Calculated properties

* oxygen vacancy near the a-HfO$_2$/a-Al$_2$O$_3$ interface, 0.9 Å into the a-Al$_2$O$_3$ from interface 1: TASK (remark: one site in one model; a lower structure may be missing; the same calculation in HSE06 missed its lab check) transition level above valence band of amorphous HfO2 (+2/0) 3.28 eV
* oxygen vacancy near the a-HfO$_2$/a-SiO$_2$ interface, 2.0 Å into the a-HfO$_2$ from interface 1: TASK (remark: one site in one model; a metastable level in HSE06; the defect moves or rebonds away from this site; a nearby site is lower; a lower state of another sort isn't counted; a lower structure may be missing; the same calculation in HSE06 missed its lab check) transition level above valence band of amorphous HfO2 (+2/+1) 3.88 eV